First-principles data

At the DD-r²SCANH level, andalusite (Al2SiO5) shows a difference between the lowest direct and fundamental band gaps (E_dir − E_g) in DD-r2SCANH of 0.00 eV.
At the DD-r²SCANH with spin-orbit coupling level, Pb2CdS3 in P2_1/m shows a difference between the lowest direct and fundamental band gaps (E_dir − E_g) in DD-r2SCANH of 0.26 eV.
At the DD-r²SCANH with spin-orbit coupling level, PtGeSe in P2_13 shows a difference between the lowest direct and fundamental band gaps (E_dir − E_g) in DD-r2SCANH of 0.47 eV.
According to DD-r²SCANH with spin-orbit coupling, MgIn10Se8S8 in R-3m has a difference between the lowest direct and fundamental band gaps (E_dir − E_g) in DD-r2SCANH of 0.04 eV.
According to DD-r²SCANH with spin-orbit coupling, YHf2ZrN5 in Cmcm has a difference between the lowest direct and fundamental band gaps (E_dir − E_g) in DD-r2SCANH of 0.28 eV.
At the DD-r²SCANH with spin-orbit coupling level, W2MoS6 in Cmcm shows a difference between the lowest direct and fundamental band gaps (E_dir − E_g) in DD-r2SCANH of 0.00 eV.
According to DD-r²SCANH with spin-orbit coupling, Sr6YAl(BO3)6 in R-3 has a difference between the lowest direct and fundamental band gaps (E_dir − E_g) in DD-r2SCANH of 0.02 eV.
At the DD-r²SCANH with spin-orbit coupling level, CuIn3P2S2 in P-4m2 shows a difference between the lowest direct and fundamental band gaps (E_dir − E_g) in DD-r2SCANH of 0.00 eV.